Task: estimate the DFT-r2SCAN result for an O atom (bonded to 4 In; 3.97 Å from the defect) at interstitial H (charge -1; as H on metal; nearest metals In at 1.9 Å, In at 2.0 Å, In at 2.9 Å, In at 3.1 Å and In at 3.1 Å) in a-In$_2$O$_3$ (remark: not checked against measurements; a learned potential made the glass; usually not the lowest form at this charge; without the cell's charged background, about 0.2 eV higher per unit of positive charge; with the core hole its sign may differ).
Answer: initial-state chemical shift of the O 1s binding energy from its mean in the defect-free film 0.18 eV and O 1s binding energy shift without final-state effects, relative to the same atom in the absence of the defect -0.02 eV

Task: estimate the optB88-vdW//rev-vdW-DF2 result for the reaction SiIN(C(CH3)(NCH(CH3)2))(CH(CH3)2)* → SiN(C(CH3)(NCH(CH3)2))(CH(CH3)2)* + I* on Si-terminated NiSi2(111) (remark: the same calculation in rev-vdW-DF2 missed its lab check).
Answer: activation energy (E$_a$) relative to the adsorbed reactant state 0.32 eV